{"formula": "the aqueous cleavage of the Ge-O bond of GeH2(SiH3)-OH (a cluster model of SiGe) by HF with H3O⁺", "case": "3 further explicit waters, etchant at 1 mol/L, its parts already together, associative path", "xc": "ωB97M-V/C-PCM//B3LYP-D4", "remark": "this method missed its lab check; rough, as its top isn't a saddle", "activation free energy at 25 °C (largest rise from the reactants or any earlier minimum) [kJ/mol]": 28.6, "decadic logarithm of the Eyring–Polanyi rate per bond in s⁻¹ at 25 °C with the pre-formed etchant complex at 1 mol dm⁻³": 7.8}
{"formula": "aqueous cleavage of the Si-N bond of Si(NH2)2F-NHSiH3 (a cluster model of silicon nitride) by water (helped by acetic acid)", "case": "3 additional explicit waters, etchant concentration 1 mol/L, associative mechanism, alternative to the lowest-energy path located", "xc": "ωB97M-V/C-PCM//B3LYP-D4", "remark": "this method missed its lab check; ωB97M-V's Si-N barriers are far below those from measured etch rates", "activation free energy at 25 °C (largest rise from the reactants or any earlier minimum) [kJ/mol]": 42.3}
{"formula": "breaking of the zinc–oxygen bond by aqueous HF₂⁻ in the Zn(OH)(H₂O)₂–OGa(OH)₂(H₂O) cluster model of indium, gallium, zinc or tin oxide (for example IGZO or ITO)", "case": "3 additional explicit H₂O, etchant at 1 mol L⁻¹, path starting with binding of the new group at the metal center", "xc": "ωB97M-V/SMD//B3LYP-D4", "remark": "this method missed its lab check; the metal has fewer neighbors than in many solids, so may react far more easily than its film; the metal may hold too few waters; ωB97M-V's barriers on metals are below measured ones; forms with a further bridge, which can be much lower, were left out", "activation free energy at 25 °C (largest rise from the reactants or any earlier minimum) [kJ/mol]": 13.4, "log10 of the pseudo-first-order Eyring rate constant per bond in s⁻¹ at 25 °C and 1 mol/L etchant": 10.4}
{"formula": "the aqueous cleavage of the Si-O bond of Si(OH)F2-OSiH3 (a cluster model of SiO2) by F⁻", "case": "1 further explicit water, etchant at 1 mol/L, associative path", "xc": "DLPNO-CCSD(T)/CBS//B3LYP-D4 plus ωB97M-V/SMD solvation", "remark": "this method missed its lab check; with so few waters the separated reactants lie too high, so the etchant seems too reactive", "activation free energy at 25 °C (largest rise from the reactants or any earlier minimum) [kJ/mol]": 78.9, "log10 of the pseudo-first-order Eyring rate constant per bond in s⁻¹ at 25 °C and 1 mol/L etchant": -1.0}